Computed values

With HISS, we obtain for a Si vacancy close to the SiO₂/strained Si₀.₇₅Ge₀.₂₅(001) interface (in-plane lattice constant of Si) (located in Si₀.₇₅Ge₀.₂₅, interface 1 at a distance of 3.5 Å) (remark: one site in one model; a metastable level in HSE06; the defect moves or rebonds away from this site; a nearby site is lower; a lower state of another sort isn't counted; the same calculation in HSE06 missed its lab check) a defect transition level (+2/+1) above EV of Si₀.₇₅Ge₀.₂₅ of 0.07 eV.
Calculations on B on Si's site with added H near the interface of pseudomorphic Si0.75Ge0.25 on Si(001) (3.4 Å deep in Si, measured from interface 1) with TASK (remark: one site in one model; one charge is only metastable; the passivant doesn't stay bonded at the defect; the same calculation in HSE06 missed its lab check) yield a defect transition level (0/-1) above EV of Si₀.₇₅Ge₀.₂₅ of 1.68 eV and a defect transition level (0/-2) above EV of Si₀.₇₅Ge₀.₂₅ of 1.02 eV.